Computed values

## amorphous In-Ga-Zn oxide (In:Ga:Zn = 10:1:1), In atom (bonded to 6 O at 2.09 to 2.31 Å) (the higher in coupling of 2 such), defect-free, quenched sample 5
r²SCAN results
remark: such values missed their lab check, which had only other elements; a learned potential made the glass
quadrupole coupling C_Q of ¹¹⁵In: 208 MHz
field-gradient asymmetry η: 0.86

## amorphous In-Ga oxide (In:Ga = 2:1), In atom (with a share of the trapped electrons; neighbours O at 2.17, 2.23, 2.23 and 2.28 Å; nearest metal In at 3.07 Å; 5.59 Å from the defect) at interstitial H (charge -1; as a hydroxyl; nearest metals In at 2.6 Å, In at 2.6 Å, Ga at 2.8 Å, Ga at 2.9 Å and In at 2.9 Å)
LAK on r2SCAN geometries results
remark: such values missed their lab check, which had only other elements; a learned potential made the glass; it may ionize in a larger cell; metals trap two of the electrons, and in HSE06 such forms are almost never as stable as charge +1; includes a lasting rearrangement of the glass
quadrupole coupling C_Q of ¹¹⁵In: 70 MHz
field-gradient asymmetry η: 0.53

## amorphous In-Zn oxide (In:Zn = 5:1), In atom (bonded to 5 O; 2.82 Å from the defect) at an O vacancy with one H 2.8 Å away (charge -1; as H on metal; the missing O was bonded to 3 In; the metals nearest to the vacant site are In at 1.5 Å, In at 1.9 Å, In at 2.3 Å, In at 2.8 Å and In at 3.4 Å)
r²SCAN results
remark: such values missed their lab check, which had only other elements; a learned potential made the glass; metals trap two of the electrons, and in HSE06 such forms are almost never as stable as charge +1
quadrupole coupling C_Q of ¹¹⁵In: 229 MHz
field-gradient asymmetry η: 0.61

## amorphous In-Ga-Zn-O (In:Ga:Zn = 3:2:1), In atom (bonded to 5 O; to 6 O without the defect; 3.45 Å from the defect) at an O vacancy with one H 6.8 Å away (charge +1; as H on metal; the missing O was bonded to 2 In, 1 Ga and 1 Zn; the metals nearest to the vacant site are Zn at 1.9 Å, In at 1.9 Å, Ga at 2.3 Å, In at 2.5 Å and In at 3.4 Å)
r²SCAN results
remark: such values missed their lab check, which had only other elements; a learned potential made the glass; includes a lasting rearrangement of the glass
quadrupole coupling C_Q of ¹¹⁵In: 134 MHz
field-gradient asymmetry η: 0.78

## amorphous In-Ga-Zn oxide (In:Ga:Zn = 3:1:1), In atom (neighbours O at 2.09, 2.12, 2.14 and 2.21 Å; H at 1.75 Å; nearest metal Ga at 3.11 Å; 1.75 Å from the defect) at an O vacancy with one H 2.2 Å away (charge -1; as H on metal; the missing O was bonded to 4 In; the metals nearest to the vacant site are In at 1.8 Å, In at 2.0 Å, In at 2.4 Å, In at 2.6 Å and In at 3.7 Å)
r²SCAN results
remark: such values missed their lab check, which had only other elements; a learned potential made the glass; it may ionize in a larger cell; metals trap two of the electrons, and in HSE06 such forms are almost never as stable as charge +1
quadrupole coupling C_Q of ¹¹⁵In: 282 MHz
field-gradient asymmetry η: 0.80

## amorphous In-Ga-O with In:Ga = 3:1, In atom (with a share of the trapped electrons; neighbours O at 2.10, 2.13, 2.17 and 2.20 Å; nearest metal Ga at 3.12 Å; 1.85 Å from the defect) at an O vacancy (charge 0; the missing O was bonded to 4 In; nearest metals In at 1.8 Å, In at 2.0 Å, In at 2.4 Å, In at 2.6 Å and In at 3.3 Å)
HSE06 on r2SCAN geometries results
remark: such values missed their lab check, which had only other elements; a learned potential made the glass; it may ionize in a larger cell; the sign means little, as η is near 1
quadrupole coupling C_Q of ¹¹⁵In: 258 MHz
field-gradient asymmetry η: 0.87

## amorphous In2O3, In atom (bonded to 6 O; 3.18 Å from the defect) at interstitial H (charge -1; as a hydroxyl; nearest metals In at 2.7 Å, In at 2.8 Å, In at 2.9 Å, In at 3.2 Å and In at 3.7 Å)
r²SCAN results
remark: such values missed their lab check, which had only other elements; a learned potential made the glass; metals trap two of the electrons, and in HSE06 such forms are almost never as stable as charge +1
quadrupole coupling C_Q of ¹¹⁵In: 173 MHz
field-gradient asymmetry η: 0.77

## amorphous In-Ga-Zn-O (In:Ga:Zn = 2:1:2), In atom (neighbours O at 2.08, 2.26, 2.27, 2.28 and 2.31 Å; H at 1.83 Å; nearest metal Ga at 3.22 Å; 1.83 Å from the defect) at interstitial H (charge -1; as H on metal; nearest metals In at 1.8 Å, In at 2.2 Å, Ga at 2.7 Å, Zn at 2.8 Å and Ga at 2.9 Å)
LAK on r2SCAN geometries results
remark: such values missed their lab check, which had only other elements; a learned potential made the glass; usually not the lowest form at this charge
quadrupole coupling C_Q of ¹¹⁵In: -204 MHz
field-gradient asymmetry η: 0.79

## amorphous In-Zn-O with In:Zn = 2:1, In atom (bonded to 5 O; 2.67 Å from the defect) at interstitial H (charge +1; as a hydroxyl; nearest metals Zn at 2.4 Å, In at 2.6 Å, In at 2.7 Å, In at 2.7 Å and Zn at 3.0 Å)
HSE06 on r2SCAN geometries results
remark: such values missed their lab check, which had only other elements; a learned potential made the glass; includes a lasting rearrangement of the glass; the sign means little, as η is near 1
quadrupole coupling C_Q of ¹¹⁵In: -275 MHz

## amorphous In-Zn-O with In:Zn = 1:2, In atom (bonded to 7 O at 2.16 to 2.49 Å), quenched, defect-free, sample ID 3
HSE06 on r2SCAN geometries results
remark: such values missed their lab check, which had only other elements; a learned potential made the glass
quadrupole coupling C_Q of ¹¹⁵In: 123 MHz